DFT results

crystal	system	theory	remark	result
Nb((CH₃)₃CN)(N(CH₃)₂)3 + SiH₄ → Nb((CH₃)₃CNH)(N(CH₃)₂)3(SiH₃) addition channel in the gas phase	-	PBE0-D3(BJ)//ωB97X-D3(BJ)	not checked against measurements	Δ_rH(298 K) 21.1 kJ/mol
the gas-phase protolysis WH2Cp2 + N2H4 → WH2(NH2NH)Cp + CpH	-	r2SCAN-D4//ωB97X-D3(BJ)	the same calculation in ωB97M-V missed its lab check on transition metals' reaction enthalpies	Δ_rH(298 K) 121.2 kJ/mol
the gas-phase reaction Ti(CH3CH(CH3)O)4 → Ti(CH3CH(CH2)O)(CH3CH(CH3)O)2 + CH3CH(CH3)OH	-	optB88-vdW//PBE0-D3(BJ)	not checked against measurements	Δ_rH(298 K) 227.0 kJ/mol
gas-phase abstraction MoH2Cp2 + H → MoHCp2 + H2	-	PBE0-D3(BJ)//ωB97X-D3(BJ)	the same calculation in ωB97M-V missed its lab check on transition metals' reaction enthalpies	Δ_rH(298 K) -143.9 kJ/mol
gas-phase reaction Si(CH3)2(N(CH3)2)2 + cyclo[OSiH2OSiH2] → Si(CH3)2(N(CH3)2)(OSiH2OSiH2N(CH3)2)	second reactant: a molecular model of a siloxane ring of two Si; surface modeled: silica	r2SCAN-D4//ωB97X-D3(BJ)	not checked against measurements	Δ_rH(298 K) -163.8 kJ/mol
gas-phase ligand-exchange reaction TaCl₅ + Al(C₂H₅)₃ → Ta(C₂H₅)Cl₄ + Al(C₂H₅)₂Cl	-	CCSD(T)//ωB97X-D3(BJ)	not checked against measurements	Δ_rH(298 K) -60.9 kJ/mol
the gas-phase protolysis Ru(EtCp)(dmpd) + HCl → Ru(EtCp)Cl + Hdmpd	Hdmpd: 2,4-dimethyl-1,3-pentadiene, dmpd: 2,4-dimethylpentadienyl	PBE0-D3(BJ)//ωB97X-D3(BJ)	the same calculation in ωB97M-V missed its lab check on transition metals' reaction enthalpies	Δ_rH(298 K) 110.5 kJ/mol
the gas-phase protolysis MoOCl4 + (CH3)2NNH2 → MoO(CH3N(CH3)NH)Cl3 + HCl	-	PBE0-D3(BJ)//ωB97X-D3(BJ)	the same calculation in ωB97M-V missed its lab check on transition metals' reaction enthalpies	Δ_rH(298 K) -64.9 kJ/mol
the gas-phase reaction C6H5NH2 + SiF(OSiH3)3 → HF + Si(OSiH3)3(NHC6H5)	second reactant: a molecular model of a fluoride; surface modeled: silica	ωB97M-V//ωB97X-D3(BJ)	not checked against measurements	Δ_rH(298 K) 72.9 kJ/mol; molar Gibbs energy change on reaction at 100 °C and a pressure of 1 bar 88.1 kJ/mol; molar Gibbs energy change on reaction at 200 °C and a pressure of 1 bar 92.6 kJ/mol; molar Gibbs energy change on reaction at 300 °C and a pressure of 1 bar 97.1 kJ/mol; molar Gibbs energy change on reaction at 400 °C and a pressure of 1 bar 101.6 kJ/mol
gas-phase addition of SiH₂Cl₂ to MoOF₄ to form Mo(SiH₂ClO)ClF₄	-	PW6B95-D3(BJ)//ωB97X-D3(BJ)	not checked against measurements	Δ_rH(298 K) 25.2 kJ/mol
gas-phase reaction SiMe3(NMe2) + HF → SiMe3F + HNMe2	-	ωB97M-V//PBE0-D3(BJ)	not checked against measurements	ΔH_rxn at 298 K -95.1 kJ/mol; Gibbs free energy change of the reaction at 298 K and 1 bar -101 kJ/mol; Gibbs free energy change of the reaction at 500 K and 1 bar -105 kJ/mol; Gibbs free energy change of the reaction at 700 K and 1 bar -109 kJ/mol
gas-phase reaction BH2OH → BHOH + H	-	ωB97M(2)//PBE0-D3(BJ)	not checked against measurements	Δ_rH(298 K) 436.2 kJ/mol
the gas-phase protolysis Rh(CH2CHCH2)3 + N2H4 → Rh(CH2CHCH2)2(NH2NH) + CH3CHCH2	-	r2SCAN-D4//ωB97X-D3(BJ)	the same calculation in ωB97M-V missed its lab check on transition metals' reaction enthalpies	Δ_rH(298 K) 7.4 kJ/mol
gas-phase reaction Se(OMe)2 + NH3 → Se(NH2)(OMe) + MeOH	-	CCSD(T)//PBE0-D3(BJ)	not checked against measurements	ΔH_rxn at 298 K -3.8 kJ/mol
gas-phase reaction MoOF4 + C6H5OH → MoO(OC6H5)F3 + HF	second reactant: a molecular model of a phenolic hydroxyl; surface modeled: an oxidised carbon mask, or a resist	PW6B95-D3(BJ)//ωB97X-D3(BJ)	not checked against measurements	Δ_rH(298 K) -5.9 kJ/mol
gas-phase reaction In(NMe2) → InH + MeN=CH2	-	CCSD(T)//PBE0-D3(BJ)	not checked against measurements	ΔH_rxn at 298 K 143.3 kJ/mol
gas-phase reaction Al(CH3CH(CH3)O)(N(CH3)2)2 → Al(N(CH3)2)2(CH3CHO) + CH3	-	RPBE//PBE0-D3(BJ)	not checked against measurements	Δ_rH(298 K) 305.1 kJ/mol
the gas-phase reaction Sn(iPr)(NMe2)3 + NH3 → Sn(iPr)(NH2)(NMe2)2 + HNMe2	-	PBE0-D3(BJ)	not checked against measurements	ΔH_rxn at 298 K 2.1 kJ/mol; reaction entropy at 298 K and 1 bar 35 J/(mol K)
gas-phase reaction TeH(SiH3) → Te + SiH4	-	r2SCAN-D4//PBE0-D3(BJ)	not checked against measurements; spin-orbit coupling is treated only roughly	ΔH_rxn at 298 K 158.5 kJ/mol
gas-phase reaction Al(C2H5)2(dmap) → Al(CH3N(CH3)CHCH(CH3)O)(C2H5) + C2H6	dmap: 1-dimethylamino-2-propoxide	r2SCAN+rVV10//PBE0-D3(BJ)	not checked against measurements	Δ_rH(298 K) 153.6 kJ/mol
the gas-phase oxidative addition RhCl(PF3)2 + CH4 → RhH(CH3)Cl(PF3)2	-	ωB97M-V//ωB97X-D3(BJ)	this method missed its lab check on transition metals' reaction enthalpies	Δ_rH(298 K) 41.2 kJ/mol; molar Gibbs energy change on reaction at 100 °C and a pressure of 1 bar 91.6 kJ/mol; molar Gibbs energy change on reaction at 200 °C and a pressure of 1 bar 105.0 kJ/mol; molar Gibbs energy change on reaction at 300 °C and a pressure of 1 bar 118.1 kJ/mol; molar Gibbs energy change on reaction at 400 °C and a pressure of 1 bar 130.9 kJ/mol
gas-phase proton-transfer reaction SiH₃N(CH₃)₂ + N₂H₄ → SiH₃NHNH₂ + HN(CH₃)₂	-	CCSD(T)//ωB97X-D3(BJ)	-	Δ_rH(298 K) 2.7 kJ/mol
gas-phase reaction MoOF4 + SiCl(OSiH3)3 → MoOClF3 + SiF(OSiH3)3	second reactant: a molecular model of a chloride; surface modeled: silica	PW6B95-D3(BJ)//ωB97X-D3(BJ)	not checked against measurements	Δ_rH(298 K) -38.0 kJ/mol
gas-phase reaction Si(NCO)4 + H2O → Si(NCO)3(OH) + HNCO	-	PBE0-D3(BJ)	not checked against measurements	ΔH_rxn at 298 K -11.9 kJ/mol; reaction entropy at 298 K and 1 bar 33 J/(mol K)
the gas-phase reaction H2O + Si(CH3)(OSiH3)3 → CH4 + Si(OH)(OSiH3)3	second reactant: a molecular model of a methyl; surface modeled: a low-k organosilicate	PW6B95-D3(BJ)//ωB97X-D3(BJ)	not checked against measurements	Δ_rH(298 K) -105.0 kJ/mol
gas-phase reaction Hf(CH3)2Cp2 + SiF(OH)(OSiH3)2 → Hf(OSiF(OSiH3)2)(CH3)2Cp + CpH	second reactant: a molecular model of a silanol beside a fluoride; surface modeled: silica	PW6B95-D3(BJ)//ωB97X-D3(BJ)	not checked against measurements	Δ_rH(298 K) -8.9 kJ/mol
gas-phase reaction Si(CH3)3(OCH(CH2N(CH3)2)(CH3)) → CH3CHCHN(CH3)CH3 + Si(CH3)3(OH)	-	r2SCAN-D4//PBE0-D3(BJ)	not checked against measurements	Δ_rH(298 K) 32.7 kJ/mol
gas-phase reaction of PtCl₂(CO) with N₂H₄ giving the oxidative-addition product Pt(NH₂)₂Cl₂(CO)	-	ωB97M-V//ωB97X-D3(BJ)	this method missed its lab check on transition metals' reaction enthalpies	Δ_rH(298 K) -25.2 kJ/mol; molar Gibbs energy change on reaction at 100 °C and a pressure of 1 bar 36.2 kJ/mol; molar Gibbs energy change on reaction at 200 °C and a pressure of 1 bar 52.3 kJ/mol; molar Gibbs energy change on reaction at 300 °C and a pressure of 1 bar 68.1 kJ/mol; molar Gibbs energy change on reaction at 400 °C and a pressure of 1 bar 83.5 kJ/mol
the gas-phase reaction CH3N(CH3)CH2CHNCH3 → CH3NCHCH2 + N(CH3)2	-	RPBE//PBE0-D3(BJ)	not checked against measurements	Δ_rH(298 K) 213.8 kJ/mol
gas-phase ligand-exchange reaction InCl₃ + AlH₃ → InHCl₂ + AlH₂Cl	-	PBE0-D3(BJ)//ωB97X-D3(BJ)	not checked against measurements	Δ_rH(298 K) -75.6 kJ/mol
gas-phase reaction YMe3 + NH3 → YMe2(NH2) + CH4	-	PBE0-D3(BJ)	not checked against measurements	ΔH_rxn at 298 K -120.9 kJ/mol; reaction entropy at 298 K and 1 bar -4 J/(mol K)
homogeneous gas reaction NbCl₅ + SiH₂ → Nb(SiH₂Cl)Cl₄ (bond insertion)	-	PBE0-D3(BJ)//ωB97X-D3(BJ)	the same calculation in ωB97M-V missed its lab check on transition metals' reaction enthalpies	Δ_rH(298 K) -239.9 kJ/mol